DFT results

| Crystal | System | Functional | Remark | Energy of the saddle point relative to the starting site, without zero-point energy [eV] |
|---|---|---|---|---|
| outward P diffusion at the Si/Ti-terminated (131) facet of C54-TiSi₂ | axes a < b < c, 1.4 P atoms/nm², from its most stable site 2.15 to 4.3 Å deep to that up to 2.15 Å deep | BEEF-vdW on rescaled rev-vdW-DF2 geometries | not checked against measurements; metastable, as a structure with a displaced host atom lies over 1 eV lower; the saddle leads to a state with a displaced host atom; not the effective barrier, as the route passes a lower minimum that would trap the atom | 0.07 |